HSE06 with spin–orbit coupling gives holes in the valence band of InGeTe3 in P-31m a Seebeck coefficient α for a doping density of 1e+18/cm³ at 900 K of 316 μV K⁻¹, a Seebeck coefficient α for a doping density of 1e+19/cm³ at 900 K of 433 μV K⁻¹, a Seebeck coefficient α for a doping density of 1e+20/cm³ at 900 K of 264 μV K⁻¹ and a Seebeck coefficient α for a doping density of 1e+21/cm³ at 900 K of 127 μV K⁻¹.

r2SCAN with spin–orbit coupling gives holes in the valence band of BaLaCuO3 in Cmcm a Seebeck coefficient α for a doping density of 1e+18/cm³ at 900 K of 846 μV K⁻¹, a Seebeck coefficient α for a doping density of 1e+19/cm³ at 900 K of 648 μV K⁻¹, a Seebeck coefficient α for a doping density of 1e+20/cm³ at 900 K of 449 μV K⁻¹ and a Seebeck coefficient α for a doping density of 1e+21/cm³ at 900 K of 251 μV K⁻¹.

HSE06 with spin–orbit coupling gives holes in the valence band of Ba3SrMg2Si4O14 in Cm (remark: The holes are so heavy that they may hop rather than move in bands, which the calculation assumes) a Seebeck coefficient α for a doping density of 1e+18/cm³ at 900 K of 854 μV K⁻¹, a Seebeck coefficient α for a doping density of 1e+19/cm³ at 900 K of 656 μV K⁻¹, a Seebeck coefficient α for a doping density of 1e+20/cm³ at 900 K of 457 μV K⁻¹ and a Seebeck coefficient α for a doping density of 1e+21/cm³ at 900 K of 259 μV K⁻¹.

r2SCAN with spin–orbit coupling predicts that holes in the valence band of CsAuF6 in R-3 (remark: The holes are so heavy that they may hop rather than move in bands, which the calculation assumes) has a Seebeck coefficient α for a doping density of 1e+18/cm³ at 900 K of 834 μV K⁻¹, a Seebeck coefficient α for a doping density of 1e+19/cm³ at 900 K of 636 μV K⁻¹, a Seebeck coefficient α for a doping density of 1e+20/cm³ at 900 K of 437 μV K⁻¹ and a Seebeck coefficient α for a doping density of 1e+21/cm³ at 900 K of 236 μV K⁻¹.

r2SCAN with spin–orbit coupling gives holes in the valence band of sinoite (Si2ON2) a Seebeck coefficient α for a doping density of 1e+18/cm³ at 900 K of 796 μV K⁻¹, a Seebeck coefficient α for a doping density of 1e+19/cm³ at 900 K of 598 μV K⁻¹, a Seebeck coefficient α for a doping density of 1e+20/cm³ at 900 K of 401 μV K⁻¹ and a Seebeck coefficient α for a doping density of 1e+21/cm³ at 900 K of 211 μV K⁻¹.

r2SCAN with spin–orbit coupling gives holes in Cs2LiAsO4 in Cmc21 (remark: The holes are so heavy that they may hop rather than move in bands, which the calculation assumes) a Seebeck coefficient α for a doping density of 1e+18/cm³ at 900 K of 866 μV K⁻¹, a Seebeck coefficient α for a doping density of 1e+19/cm³ at 900 K of 668 μV K⁻¹, a Seebeck coefficient α for a doping density of 1e+20/cm³ at 900 K of 470 μV K⁻¹ and a Seebeck coefficient α for a doping density of 1e+21/cm³ at 900 K of 272 μV K⁻¹.

HSE06 with spin–orbit coupling gives holes in SnSe2 in R-3m a Seebeck coefficient α for a doping density of 1e+18/cm³ at 900 K of 82 μV K⁻¹, a Seebeck coefficient α for a doping density of 1e+19/cm³ at 900 K of 597 μV K⁻¹, a Seebeck coefficient α for a doping density of 1e+20/cm³ at 900 K of 428 μV K⁻¹ and a Seebeck coefficient α for a doping density of 1e+21/cm³ at 900 K of 231 μV K⁻¹.

r2SCAN with spin–orbit coupling predicts that holes in the valence band of Be2(BO3)(OH)·H2O in P1 (remark: The holes are so heavy that they may hop rather than move in bands, which the calculation assumes) has a Seebeck coefficient α for a doping density of 1e+18/cm³ at 900 K of 859 μV K⁻¹, a Seebeck coefficient α for a doping density of 1e+19/cm³ at 900 K of 661 μV K⁻¹, a Seebeck coefficient α for a doping density of 1e+20/cm³ at 900 K of 462 μV K⁻¹ and a Seebeck coefficient α for a doping density of 1e+21/cm³ at 900 K of 263 μV K⁻¹.

HSE06 with spin–orbit coupling predicts that holes in the valence band of ordered Sn0.5Ge0.5S in Pmc21 has a Seebeck coefficient α for a doping density of 1e+18/cm³ at 900 K of 632 μV K⁻¹, a Seebeck coefficient α for a doping density of 1e+19/cm³ at 900 K of 438 μV K⁻¹, a Seebeck coefficient α for a doping density of 1e+20/cm³ at 900 K of 261 μV K⁻¹ and a Seebeck coefficient α for a doping density of 1e+21/cm³ at 900 K of 139 μV K⁻¹.

r2SCAN with spin–orbit coupling predicts that electrons in the conduction band of BaMg2Ge2 in I4/mmm (remark: The undoped crystal's own electrons and holes change the coefficient by 10 μV/K or more up to 10²¹ per cm³ at 300 K, up to 10²¹ at 600 K and up to 10²¹ at 900 K, and the second set's often at heavier doping and lower temperature too. Those values hang on the overlap, and on giving electrons and holes the same relaxation time. r2SCAN can close a real gap. HSE06 gives these bands no gap) has a Seebeck coefficient α for a doping density of 1e+18/cm³ at 900 K of -26 μV K⁻¹, a Seebeck coefficient α for a doping density of 1e+19/cm³ at 900 K of -27 μV K⁻¹, a Seebeck coefficient α for a doping density of 1e+20/cm³ at 900 K of -32 μV K⁻¹ and a Seebeck coefficient α for a doping density of 1e+21/cm³ at 900 K of -69 μV K⁻¹.

HSE06 with spin–orbit coupling predicts that electrons in the conduction band of Tl3TaS4 in I-43m has a Seebeck coefficient α for a doping density of 1e+18/cm³ at 900 K of -665 μV K⁻¹, a Seebeck coefficient α for a doping density of 1e+19/cm³ at 900 K of -467 μV K⁻¹, a Seebeck coefficient α for a doping density of 1e+20/cm³ at 900 K of -277 μV K⁻¹ and a Seebeck coefficient α for a doping density of 1e+21/cm³ at 900 K of -129 μV K⁻¹.

HSE06 with spin–orbit coupling gives holes in Ba4Mg(CN2)4F2 in P21/c a Seebeck coefficient α for a doping density of 1e+18/cm³ at 900 K of 741 μV K⁻¹, a Seebeck coefficient α for a doping density of 1e+19/cm³ at 900 K of 543 μV K⁻¹, a Seebeck coefficient α for a doping density of 1e+20/cm³ at 900 K of 345 μV K⁻¹ and a Seebeck coefficient α for a doping density of 1e+21/cm³ at 900 K of 149 μV K⁻¹.

HSE06 with spin–orbit coupling predicts that holes in the valence band of BaAgSF in P4/nmm has a Seebeck coefficient α for a doping density of 1e+18/cm³ at 900 K of 724 μV K⁻¹, a Seebeck coefficient α for a doping density of 1e+19/cm³ at 900 K of 525 μV K⁻¹, a Seebeck coefficient α for a doping density of 1e+20/cm³ at 900 K of 327 μV K⁻¹ and a Seebeck coefficient α for a doping density of 1e+21/cm³ at 900 K of 132 μV K⁻¹.

HSE06 with spin–orbit coupling predicts that electrons in Rb2ZnH4 in Pnma has a Seebeck coefficient α for a doping density of 1e+18/cm³ at 900 K of -702 μV K⁻¹, a Seebeck coefficient α for a doping density of 1e+19/cm³ at 900 K of -504 μV K⁻¹, a Seebeck coefficient α for a doping density of 1e+20/cm³ at 900 K of -307 μV K⁻¹ and a Seebeck coefficient α for a doping density of 1e+21/cm³ at 900 K of -120 μV K⁻¹.

HSE06 with spin–orbit coupling gives electrons in Ga2SbP in I-42d a Seebeck coefficient α for a doping density of 1e+18/cm³ at 900 K of -670 μV K⁻¹, a Seebeck coefficient α for a doping density of 1e+19/cm³ at 900 K of -473 μV K⁻¹, a Seebeck coefficient α for a doping density of 1e+20/cm³ at 900 K of -281 μV K⁻¹ and a Seebeck coefficient α for a doping density of 1e+21/cm³ at 900 K of -124 μV K⁻¹.

HSE06 with spin–orbit coupling gives electrons in SrY2Si2S8 in Cc a Seebeck coefficient α for a doping density of 1e+18/cm³ at 900 K of -761 μV K⁻¹, a Seebeck coefficient α for a doping density of 1e+19/cm³ at 900 K of -562 μV K⁻¹, a Seebeck coefficient α for a doping density of 1e+20/cm³ at 900 K of -364 μV K⁻¹ and a Seebeck coefficient α for a doping density of 1e+21/cm³ at 900 K of -163 μV K⁻¹.

r2SCAN with spin–orbit coupling gives electrons in the conduction band of SrZrV2O8 in C2/m a Seebeck coefficient α for a doping density of 1e+18/cm³ at 900 K of -681 μV K⁻¹, a Seebeck coefficient α for a doping density of 1e+19/cm³ at 900 K of -483 μV K⁻¹, a Seebeck coefficient α for a doping density of 1e+20/cm³ at 900 K of -286 μV K⁻¹ and a Seebeck coefficient α for a doping density of 1e+21/cm³ at 900 K of -106 μV K⁻¹.

HSE06 with spin–orbit coupling predicts that holes in the valence band of Na2ZnGe in Cmcm has a Seebeck coefficient α for a doping density of 1e+18/cm³ at 900 K of -44 μV K⁻¹, a Seebeck coefficient α for a doping density of 1e+19/cm³ at 900 K of -37 μV K⁻¹, a Seebeck coefficient α for a doping density of 1e+20/cm³ at 900 K of 36 μV K⁻¹ and a Seebeck coefficient α for a doping density of 1e+21/cm³ at 900 K of 82 μV K⁻¹.

r2SCAN with spin–orbit coupling predicts that holes in CsSrCl3 in P4/mbm has a Seebeck coefficient α for a doping density of 1e+18/cm³ at 900 K of 878 μV K⁻¹, a Seebeck coefficient α for a doping density of 1e+19/cm³ at 900 K of 679 μV K⁻¹, a Seebeck coefficient α for a doping density of 1e+20/cm³ at 900 K of 481 μV K⁻¹ and a Seebeck coefficient α for a doping density of 1e+21/cm³ at 900 K of 285 μV K⁻¹.

r2SCAN with spin–orbit coupling gives holes in Rb2U2O7 in P21/c a Seebeck coefficient α for a doping density of 1e+18/cm³ at 900 K of 756 μV K⁻¹, a Seebeck coefficient α for a doping density of 1e+19/cm³ at 900 K of 561 μV K⁻¹, a Seebeck coefficient α for a doping density of 1e+20/cm³ at 900 K of 363 μV K⁻¹ and a Seebeck coefficient α for a doping density of 1e+21/cm³ at 900 K of 167 μV K⁻¹.

r2SCAN with spin–orbit coupling gives electrons in the conduction band of Ag2Ga2GeO6 in C2/m a Seebeck coefficient α for a doping density of 1e+18/cm³ at 900 K of -525 μV K⁻¹, a Seebeck coefficient α for a doping density of 1e+19/cm³ at 900 K of -329 μV K⁻¹ and a Seebeck coefficient α for a doping density of 1e+20/cm³ at 900 K of -150 μV K⁻¹.

r2SCAN with spin–orbit coupling predicts that holes in Ba2MgSeO6 in Fm-3m has a Seebeck coefficient α for a doping density of 1e+18/cm³ at 900 K of 854 μV K⁻¹, a Seebeck coefficient α for a doping density of 1e+19/cm³ at 900 K of 659 μV K⁻¹, a Seebeck coefficient α for a doping density of 1e+20/cm³ at 900 K of 461 μV K⁻¹ and a Seebeck coefficient α for a doping density of 1e+21/cm³ at 900 K of 263 μV K⁻¹.

r2SCAN with spin–orbit coupling gives holes in the valence band of double perovskite Ca3TeO6 a Seebeck coefficient α for a doping density of 1e+18/cm³ at 900 K of 854 μV K⁻¹, a Seebeck coefficient α for a doping density of 1e+19/cm³ at 900 K of 655 μV K⁻¹, a Seebeck coefficient α for a doping density of 1e+20/cm³ at 900 K of 457 μV K⁻¹ and a Seebeck coefficient α for a doping density of 1e+21/cm³ at 900 K of 258 μV K⁻¹.

HSE06 with spin–orbit coupling predicts that electrons in the conduction band of clinopyroxene CaMgGe2O6 has a Seebeck coefficient α for a doping density of 1e+18/cm³ at 900 K of -522 μV K⁻¹, a Seebeck coefficient α for a doping density of 1e+19/cm³ at 900 K of -325 μV K⁻¹ and a Seebeck coefficient α for a doping density of 1e+20/cm³ at 900 K of -146 μV K⁻¹.